First-principles data

According to r2SCAN+rVV10, CoMn5Se12 (C2/m, #12) has a magnetization M of 0.80 μ_B/atom. At the r²SCAN level, LaMnZn11 (C2/m, #12) shows a magnetization M of 0.00 μ_B/atom. At the r2SCAN+rVV10 level, Re2O4Cl5 (P-1, #2) shows a magnetization M of 0.00 μ_B/atom. At the r2SCAN+U level, GaCrNbO6 (P42nm, #102) shows a magnetization M of 0.22 μ_B/atom. According to r²SCAN, Zr3Co2Ga4 (P-6) has a magnetization M of 0.00 μ_B/atom. According to r2SCAN+rVV10, CrNbSe4S (P21/m) has a magnetization M of 0.41 μ_B/atom. According to r2SCAN+U+rVV10, Cu5CrCl12 (C2/m) has a magnetization M of 0.00 μ_B/atom. According to r2SCAN+rVV10, Ba2GdInSe5 (Cmc21, #36) has a magnetization M of 0.00 μ_B/atom. At the r2SCAN+U level, La2Cu2O5 (C2/m) shows a magnetization M of 0.00 μ_B/atom. According to r²SCAN, Sc4CN (P2/m) has a magnetization M of 0.00 μ_B/atom. According to r²SCAN, Co4Si (P-1, #2) has a magnetization M of 1.23 μ_B/atom. According to r²SCAN, Ti8CoSb2 (C2/m) has a magnetization M of 0.00 μ_B/atom. According to r²SCAN, Cs3KRe2O8 (C2/m, #12) has a magnetization M of 0.00 μ_B/atom. At the r2SCAN+U level, Li4NiNbO6 (C2, #5) shows a magnetization M of 0.00 μ_B/atom. At the r2SCAN+U level, KCuPO4 (Pbca, #61) shows a magnetization M of 0.00 μ_B/atom. At the r2SCAN+U level, Li7Co3Mn2O12 (C2/m, #12) shows a magnetization M of 0.25 μ_B/atom. According to r2SCAN+U, Ni2Fe3Ti(PO4)6 (R3, #146) has a magnetization M of 0.51 μ_B/atom. At the r2SCAN+rVV10 level, K2CeScSe4 (P2/m, #10) shows a magnetization M of 0.12 μ_B/atom. At the r²SCAN level, NbMnFe (Imma) shows a magnetization M of 0.00 μ_B/atom. At the r2SCAN+U level, KMnPuCl6 (P-31c, #163) shows a magnetization M of 0.00 μ_B/atom. According to r²SCAN, Ti3PO2 (P-3m1, #164) has a magnetization M of 0.00 μ_B/atom. According to r2SCAN+U+rVV10, K2MnSnBr6 (R-3) has a magnetization M of 0.00 μ_B/atom. According to r²SCAN, TiV5Mn4 (P4/mmm, #123) has a magnetization M of 0.11 μ_B/atom. According to r2SCAN+rVV10, Ba4Fe2S4I5 (I4/m) has a magnetization M of 0.00 μ_B/atom.